Computed values

[DD-PBE0] an O vacancy holding one H in amorphous In-Ga-Zn oxide (In:Ga:Zn = 1:3:2), Fermi level at the conduction band minimum, against ½O2 and ½H2 (remark: a learned potential made the glass; not checked against measurements; some of its traps are shallow in r2SCAN, and may ionise in a larger cell): σ of the defect formation energy E^f over all sampled sites for q = -1 = 0.51 eV
[HSE06 (relaxed in HSE06)] H interstitial in amorphous In-Ga-Zn-O (In:Ga:Zn = 10:1:1), E_F at the CBM, referenced to ½H2 (remark: a learned potential made the glass; not checked against measurements; some of its traps are shallow in r2SCAN, and may ionise in a larger cell): σ of the defect formation energy E^f over all sampled sites for q = -1 = 0.52 eV